DFT results

[DFT-r2SCAN] amorphous indium-zinc oxide (2:1 In:Zn), H atom (neighbours In at 1.84 Å (which has 5 O), In at 1.96 Å (5 O); nearest O at 2.72 and 2.77 Å) at interstitial H (charge -1; as H on metal; nearest metals In at 1.8 Å, In at 2.0 Å, Zn at 2.9 Å, Zn at 3.1 Å and In at 3.4 Å) (remark: such values missed their lab check, which had only other elements; a learned potential made the glass; usually not the lowest form at this charge): ²H NMR quadrupolar coupling parameter C_Q = 0.067 MHz, asymmetry ηQ of the quadrupole coupling tensor = 0.07